Simulation summary

unsupported (100) nanosheet comprising 8 cationic layers of t-Hf₀.₅Zr₀.₅O₂ (P42/nmc), Miller indices referred to a 3.6 × 3.6 × 5.2 Å cell, alternating Hf and Zr planes, 1 O adsorbed as peroxide per 37 Å² cell on each surface
functional: r²SCAN+rVV10
remark: not checked against measurements; it may have no barrier to the lower form; only metastable; the k-mesh can miss a band edge
ionization potential (IP) at the face with the higher vacuum level: 6.30 eV
ionization potential (IP) at the face with the lower vacuum level: 6.27 eV
EA (higher-vacuum-level surface): 2.57 eV
electron affinity relative to the lower of the film's two vacuum levels: 2.54 eV
calculated Eg (counting any surface states): 3.73 eV